Simulation summary

Crystal; Symmetry; Case; Functional; Remark; Result
gas-phase dissociative ionization e⁻ + Co(NMe2)2 → Co(NMe2) + NMe2⁺ + 2 e⁻; -; -; r²SCAN-D4//ωB97X-D3(BJ); "not checked against measurements; a ground state's spin is unsure; the ion is taken intact, though it has a lower isomer"; thermochemical threshold energy at 0 K 11.52 eV
W2N; I41/amd; -; TASK; "not checked against measurements; the lattice has imaginary phonons at 295 K in one or more functionals"; "product ρλ of resistivity and mean free path (constant mean free path, along a) 8.25 ×10⁻¹⁶ Ω m²; product ρλ of resistivity and mean free path (constant mean free path, along c) 10.6 ×10⁻¹⁶ Ω m²; product ρλ of resistivity and mean free path (constant mean free path, averaged over directions) 8.90 ×10⁻¹⁶ Ω m²"
N on O's site in amorphous In-Zn oxide (In:Zn = 5:1); -; at an O site originally bonded to Zn at 1.87 Å, Zn at 1.91 Å, In at 2.03 Å; HSE06 (relaxed in HSE06); "a learned potential made the glass; not checked against measurements, and a related check on crystals missed; one site in one model"; "transition level below conduction band (+1/0) 0.17 eV; transition level below conduction band (0/-1) 0.02 eV; transition level above valence band (+1/-1) 2.03 eV; transition level above valence band (+1/0) 1.95 eV; transition level above valence band (0/-1) 2.10 eV"
gold; Fm-3m, #225; γ-line for a rigid shift of 1/6[11-2] on the (111) plane; r2SCAN; not checked against measurements; "unstable stacking fault energy (relaxed only along the normal) 76.1 mJ/m²; fraction of the slip at the energy's maximum (relaxed only along the normal) 0.55; greatest restoring stress (relaxed only along the normal) 1.34 GPa; fault energy after the whole slip (relaxed only along the normal) 31.0 mJ/m²"
(100) surface of HfF4 with one extra HfF4 unit; -; reaction Hf* + 4 F* + 3 Hhfac(g) → HfF(hfac)3(g) + 3 HF(g) at the added Hf atom (originally bonded to 6 F), surface area of 1.52 nm² per cell; HSE06-D3(BJ)//r²SCAN+rVV10; r2SCAN+rVV10 missed its lab check on which materials etch; overall reaction energy per atom removed 1.23 eV
Al2O3(0001) (α phase, bare surface); -; band of the antisymmetric C-H stretch of CH3 bonded to N (one mode per cell) at the reacting site after the step SiMe3(NMe2) → SiMe3* + NMe2*, in-plane cell area of 1.4 nm²; r²SCAN+rVV10; the product may have lower forms; "mean length of the stretching bonds 1.096 Å; Cartesian force constant between the bond's two atoms (along the bond) 28.8 eV/Å²"
gas-phase reaction HfF4 + HCl → HfClF3 + HF; -; -; PBE0-D3(BJ)//ωB97X-D3(BJ); "the same calculation in ωB97M-V missed its lab check on activation energies; the saddle lies below the separated products"; activation enthalpy at 298 K (from separated reactants, singlet path) 3.8 kJ/mol
gas-phase dissociative ionization e⁻ + Al(acac) → Al + acac⁺ (rearranged) + 2 e⁻; -; acac: acetylacetonato; B2GP-PLYP-D3(BJ)//ωB97X-D3(BJ); not checked against measurements; thermochemical threshold energy at 0 K 13.56 eV
wurtzite Al0.75Sc0.25N doped with 8.33% Ga on the cation sites; -; (0001) layer biaxially strained by +2%, one Al32Sc12Ga4N48 quasirandom cell, no configurational averaging; r²SCAN+rVV10; -; "volume per cation site 23.03 Å³; c/a ratio 1.496; mean internal parameter u 0.3995; mean in-plane stress (positive if tensile) 6.4 GPa"
Si-O scission by HF (aqueous, HSQ cluster model SiH3-OSiH3); -; 3 added explicit waters, c(etchant) = 1 mol/L, along the associative path; LC-ωPBE-D3(BJ)/SMD//B3LYP-D4; "this method missed its lab check; the change with temperature is unreliable"; log10 of the Eyring rate per bond in s⁻¹ (80 °C, 1 mol/L of etchant) 3.8
free-standing GeO2 in the rutile structure (P42/mnm, (101) slab, thickness = 6 cation layers); -; 2×1 slab model with a 46 Å² cross section, 1 NH3 added to each of its two faces; r²SCAN on r²SCAN+rVV10 geometries; not checked against measurements; "surface energy (mean of both faces, relative to the crystal and free NH3 at 0 K) 1.2 J/m2; energy relative to the bulk rutile (P42/mnm) phase and free NH3 at 0 K 287.2 meV per cation; energy change from the bare film (per NH3 taken up, negative if favorable) -1.733 eV"
hydroxylated m-ZrO2(-111) with 4.5 × 10¹⁴ bridging OH/cm²; -; "reaction O-H* + Zr(NMe2)4 → O-Zr(NMe2)3* + HNMe2 (Zr(NMe2)4 = tetrakis(dimethylamido)zirconium) at a full inhibitor layer of bis(dimethylamino)dimethylsilane (bound by SiMe2(NMe2)2 + H* → SiC4H12N* + C2H7N; 2.3 per nm²), A = 1.33 nm² per cell"; optB88-vdW//r²SCAN+rVV10; "not checked against measurements; from a constrained structure, not a true saddle; the reference layer relaxed to a lower form"; "transition-state energy (relative to the separated reactants) 4.48 eV; activation barrier (from the adsorbed state) 5.30 eV; shift of the transition-state energy by the inhibitor (inhibited less uninhibited surface, each at its best site) 6.82 eV"
GaAs; F-43m; ordered alloy with Al on 1 of 8 Ga sites, neutral Ga7AlAs8 cell of symmetry F-43m, in tension along [111], other stresses relaxed; r2SCAN; -; "transverse strain (perpendicular to the load and to [1-10], at 1% tensile strain) -0.2 %; transverse strain (perpendicular to the load and to [1-10], at 2.5% tensile strain) -0.4 %; transverse strain (perpendicular to the load and to [1-10], at 5% tensile strain) -0.8 %; transverse strain (perpendicular to the load and to [1-10], at 7.5% tensile strain) -1.0 %; transverse strain (perpendicular to the load and to [1-10], at 10% tensile strain) -1.2 %; transverse strain (perpendicular to the load and to [1-10], at 12.5% tensile strain) -1.4 %"
isolated neutral I–Ba atom pair; -; energies in the center-of-mass system, classical scattering by the repulsive branch of the lowest state identified; scalar-relativistic CCSD(T); "not checked against measurements; less sure, as one determinant describes the pair poorly"; "momentum-transfer cross section (at 1000 eV) 2.22 Å²; momentum-transfer cross section (at 3000 eV) 1.16 Å²"
clean Ge-terminated Si(001)-(2×1); -; reaction Si2H6(g) → Si2H5* + H* (dissociative adsorption) at the two atoms of one dimer (bare Ge and bare Ge), A = 2.36 nm² per surface cell; r²SCAN+rVV10; -; "Si-Ge distance at the transition state (a bond that the reaction forms) 2.78 Å; H-Ge distance at the transition state (a bond that the reaction forms) 1.67 Å; Si-H distance at the transition state (a bond that the reaction breaks) 1.76 Å; lower bound on the transition state's imaginary frequency 206 cm-1"
Si(100) 2×1 with both atoms of every dimer bearing one H; -; "etch step (*Si)SiF3 + HF(g) + H2O(g) → *SiH + H2O(g) + SiF4(g) (HF breaking the last Si-Si back bond, with H2O as the proton's relay; once the site has reacted with 2 HF), surface area of 1.18 nm² per cell"; ωB97M-V//r²SCAN+rVV10; not checked against measurements; "co-adsorption energy of both molecules before reaction (negative if bound) -0.80 eV; reaction energy (from the separated reactants to the separated products) -1.46 eV; reaction energy (from the separated reactants to the adsorbed products, before desorption) -2.01 eV; desorption energy of both gaseous products 0.55 eV"